Computed values

According to SCAN+rVV10, SrRuSn3 (I4mm, tetragonal) (remark: doubtful: it includes the strain energy of another functional's geometry) has an E_f of -0.43 eV/atom.

At the DFT (LDA) level, Zr3Co2Cu (Cmmm, orthorhombic) (remark: doubtful: it includes the strain energy of another functional's geometry) shows an E_f of -0.26 eV/atom.

According to SOGGA, W3ReS7Te (P3m1, trigonal) (remark: doubtful: it includes the strain energy of another functional's geometry) has an E_f of -0.63 eV/atom.

At the MS-B86bl level, PdNi4Ag (F-43m, cubic) (remark: doubtful: it includes the strain energy of another functional's geometry) shows an E_f of 0.14 eV/atom.

At the hybrid DFT (HSE06) level, BaYTi2O6 (P4/mmm, tetragonal) (remark: doubtful: it includes the strain energy of another functional's geometry) shows an E_f of -3.27 eV/atom.

According to DFT-PBEsol, LaMn2GeSi (I4mm, tetragonal) (ferromagnetic order) has an E_f of -0.53 eV/atom.

According to r2SCAN+SOC, SrCa4Ag5 (P4/mmm) (remark: doubtful: it includes the strain energy of another functional's geometry) has an E_f of -0.27 eV/atom.

At the hybrid DFT (HSE06) level, HfTi3Si2C6 (P3m1, trigonal) (remark: doubtful: it includes the strain energy of another functional's geometry) shows an E_f of -0.20 eV/atom.

At the r2SCAN+rVV10 level, Ta4VTi5 (P4/mmm, tetragonal) shows an E_f of 0.14 eV/atom.

At the DFT (LDA) level, MgTiIrGa (F-43m, cubic) (remark: doubtful: it includes the strain energy of another functional's geometry) shows an E_f of -0.58 eV/atom.

At the hybrid DFT (HSE06) level, GdSn (Pm-3m, cubic) shows an E_f of -0.57 eV/atom.

According to PBEsol+D3(BJ), PbBi2O4 (C2/m, monoclinic) (remark: doubtful: it includes the strain energy of another functional's geometry) has an E_f of -1.14 eV/atom.

According to DFT (r2SCAN), MnCoGe (I4mm, tetragonal) (remark: doubtful: it relaxed to a cell whose proportions differ from the given one's by over 8%) has an E_f of -0.09 eV/atom.

At the revTPSS level, Ru5Ni2Si2Ge2 (P3m1, trigonal) (remark: doubtful: it includes the strain energy of another functional's geometry) shows an E_f of -0.28 eV/atom.

According to SOGGA, Ga8Pb (I4/mmm, tetragonal) has an E_f of 0.03 eV/atom.

According to PET-OMat-S (machine-learned potential), ZrCo6Pt4Si2 (P-6m2) has an E_f of -0.27 eV/atom.